Within HSE, Cu$_{2}$Se$_{3}$ (Fdd2) is found to have a magnetization M of 0.00 μ_B/atom.

Within HSEsol, Ca$_{7}$Sn$_{4}$VSe$_{16}$ (C2/m) is found to have a largest site-resolved magnetic moment of 2.47 μB and a spontaneous magnetization of 0.00 T.

Within HSE06, as a correction to r2SCAN, dolomite-type CaSn(BO$_{3}$)$_{2}$(01-12) (remark: about 0.9 eV less on a face of like energy) is found to have an electron affinity (EA) from the HSE06 hybrid functional of 2.96 eV and a HSE06 ionisation potential (IP) for the lowest-energy facet of 8.87 eV.

Within HSE, Pd6Ag2S (Cmmm) is found to have a computed band gap of 0.00 eV.

Cs$_{2}$TiAs$_{2}$O$_{8}$ (Pnma) was studied in HSE, where its computed minimum direct band gap equals 5.80 eV.

LaCoN$_{3}$(001) (C2/m) (no spin) was studied in r²SCAN, where its ionization potential equals 4.68 eV.

Ti$_{4}$Rh$_{3}$(41-50) (R-3) was studied in r²SCAN, where its surface energy equals 2.05 J/m².

Sr2ZnGe2O7 (P-421m) was studied in derived from HSE06, and from the study of doping limits (r2SCAN, against HSE06's band edges), where its separation of the n-type and p-type Fermi-level pinning energies equals 2.92 eV.